When the (010) Sr3P4 surface (Fdd2) (slab thickness = 4.3 Å) is calculated with HSE06@PBE, the electron affinity is 1.56 eV. When the (001) surface of MgO (Fm-3m) (4.2 Å film) is calculated with HSE06@PBE, the electron affinity is 1.53 eV. As measured, MgO (Fm-3m) has an electron affinity of 1 eV. We ran PBE+D3 on a sheet of Sb4Se3Te3 (Pm) (layer count 3) (remark: doubtful) and found that its electron affinity is 4.95 eV. When a (11-20) film of YKF4 (with a thickness of about 8 Å, orientation given in the ordered crystal's own axes) is calculated with DFT (PBE), the electron affinity is 1.23 eV. When the (11-20) HgMgS2 surface (R3m) (slab thickness = 4.1 Å) is calculated with HSE06@PBE, the electron affinity is 3.36 eV. When the (11-20) surface of ferroelectric LiTaO3 (R3c) (7.7 Å film) is calculated with DFT (PBEsol), the electron affinity is 3.97 eV. We ran PBE+D3(BJ) on a sheet of Hf4Se3S5 (Cm) (layer count 2) and found that its electron affinity is 5.12 eV. When a (110) film of ZnMgO2 (slab thickness ca. 8 Å, Miller indices {100} in the underlying cubic lattice, Sn substitution at the outermost Zn positions) is calculated with HSE06@PBE, the electron affinity is 2.56 eV.